Calculated properties

| Crystal | Space group | System | Theory | Remark | Result |
|---|---|---|---|---|---|
| In2Al4O9 | P-3c1 | Co interstitial | r2SCAN | with one Al atom pushed out of its site | volume change on inserting one Co atom 20.3 Å³ |
| ε-FeSi-type NiSi | - | Co interstitial | r2SCAN | with one Ni atom pushed out of its site | volume change on inserting one Co atom 14.7 Å³ |
| CuGa5O8 | F-43m | Co interstitial | r2SCAN | - | volume change on inserting one Co atom 16.0 Å³; ΔM_tot of the cell on adding one Co atom 2.76 μB |
| Ba2Pd9Sb3 | C2/c | Co interstitial | r2SCAN | - | volume change on inserting one Co atom 17.3 Å³; ΔM_tot of the cell on adding one Co atom 2.15 μB |
| Y2(CN2)3 | C2/m | interstitial Co | r2SCAN | - | volume change on inserting one Co atom 6.3 Å³; ΔM_tot of the cell on adding one Co atom 1 μB |
| Sc4C3 | I-43d | Co interstitial | r2SCAN | - | volume change on inserting one Co atom 20.1 Å³; ΔM_tot of the cell on adding one Co atom 1 μB |
| Hg2SnSiP4 | I-4 | interstitial Co | r2SCAN | - | volume change on inserting one Co atom 15.1 Å³; ΔM_tot of the cell on adding one Co atom 1.13 μB |
| Hf2B3 | Cmcm | Co interstitial | r2SCAN | with one B atom pushed out of its site | volume change on inserting one Co atom 16.6 Å³ |
| Pd5Al2Si | Pbam | Co interstitial | r2SCAN | - | volume change on inserting one Co atom 28.1 Å³; ΔM_tot of the cell on adding one Co atom 1.65 μB |
| Ca2GdO3 | P-3m1 | interstitial Co | r2SCAN | with one O atom pushed out of its site | volume change on inserting one Co atom 31.7 Å³ |
| CoSb2-type IrN2 | - | Co interstitial | r2SCAN | - | volume change on inserting one Co atom 15.2 Å³; ΔM_tot of the cell on adding one Co atom 2.99 μB |
| In3GaBi4 | P-43m | interstitial Co | r2SCAN+rVV10 | - | volume change on inserting one Co atom -151.5 Å³; ΔM_tot of the cell on adding one Co atom 0.00 μB |
| inverse spinel Zn2SnO4 | Imma | Co interstitial | r2SCAN | - | volume change on inserting one Co atom 18.2 Å³; ΔM_tot of the cell on adding one Co atom 2.06 μB |
| ZnIn2GeN4 | I-42m | interstitial Co | r2SCAN | - | volume change on inserting one Co atom 20.7 Å³; ΔM_tot of the cell on adding one Co atom 1.99 μB |